Computed values

r2SCAN+rVV10 run on Ca3GeCl3 in Pm-3m (remark: the magnetic order is undecided) finished: maximum local magnetic moment = 0.13 Bohr magnetons, magnetisation μ0M = 0.02 T, absolute spin polarisation at the Fermi level = 16 %, magnetic energy difference ΔE = E_other − EFM (lowest-energy other order) = 3 meV per magnetic atom
r2SCAN+U run on ZnCoAl4O8 in F-43m finished: maximum local magnetic moment = 2.49 Bohr magnetons, magnetisation μ0M = 0.00 T, magnetic energy difference ΔE = E_other − EFM (lowest-energy other order) = -3 meV per magnetic atom